DFT results

GaAlSe$_{3}$ (Cc); r2SCAN+D3(BJ) (remark: doubtful: it includes the strain energy of another functional's geometry); enthalpy of formation: -0.8 eV per atom